Task: estimate the ωB97M-V//ωB97X-D3(BJ) result for gaseous OsI3⁺ (triplet, cation of: osmium triiodide).
Answer: electronic energy of the quintet relative to the triplet 0.23 eV

Q: What does ωB97M-V//ωB97X-D3(BJ) give for gaseous RhOBr2⁺ (triplet, cation of: dibromooxorhodium)?
A: The electronic energy of the quintet relative to the triplet is 0.60 eV.

Task: estimate the r²SCAN-D4//ωB97X-D3(BJ) result for gaseous CoHF⁺ (triplet, cation of: fluorohydridocobalt).
Answer: electronic energy of the quintet relative to the triplet 0.13 eV

Q: What does ωB97M-V//ωB97X-D3(BJ) give for gaseous WCp(NO) (name: (cyclopentadienyl)(nitrosyl)tungsten) (remark: a ground state's spin is unsure; spin-contaminated)?
A: The electronic energy of the quintet relative to the triplet is 0.02 eV and the electronic energy of the singlet relative to the triplet is 0.19 eV.

Q: What does r²SCAN-D4//ωB97X-D3(BJ) give for gaseous PtF5⁺ (triplet, cation of: platinum pentafluoride)?
A: The electronic energy of the quintet relative to the triplet is 0.89 eV.

Task: estimate the r²SCAN-D4//ωB97X-D3(BJ) result for gaseous Re(OH)2⁺ (triplet, cation of: dihydroxorhenium) (remark: a ground state's spin is unsure).
Answer: electronic energy of the quintet relative to the triplet -0.07 eV

Task: estimate the ωB97M-V//ωB97X-D3(BJ) result for gaseous Nb(NH2)2⁻ (triplet, anion of: diamidoniobium).
Answer: electronic energy of the quintet relative to the triplet 0.32 eV

Task: estimate the PBE0-D3(BJ)//ωB97X-D3(BJ) result for gaseous IrF4⁺ (triplet, cation of: iridium tetrafluoride) (remark: a ground state's spin is unsure).
Answer: electronic energy of the quintet relative to the triplet 0.09 eV and electronic energy of the singlet relative to the triplet 0.34 eV

Task: estimate the PBE0-D3(BJ)//ωB97X-D3(BJ) result for gaseous MoO(NH2)⁻ (triplet, anion of: amidooxomolybdenum).
Answer: electronic energy of the quintet relative to the triplet 0.06 eV

Q: What does PBE0-D3(BJ)//ωB97X-D3(BJ) give for gaseous Mo(MeCp)(CO)⁻ (triplet, anion of: carbonyl(methylcyclopentadienyl)molybdenum) (remark: a ground state's spin is unsure)?
A: The electronic energy of the quintet relative to the triplet is 0.00 eV.

Task: estimate the r²SCAN-D4//ωB97X-D3(BJ) result for gaseous Nb(NEt2)2⁻ (triplet, anion of: bis(diethylamido)niobium).
Answer: electronic energy of the quintet relative to the triplet 0.09 eV

Task: estimate the PBE0-D3(BJ)//ωB97X-D3(BJ) result for gaseous RuCl2(NH2)⁻ (triplet, anion of: amidodichlororuthenium).
Answer: electronic energy of the quintet relative to the triplet 0.15 eV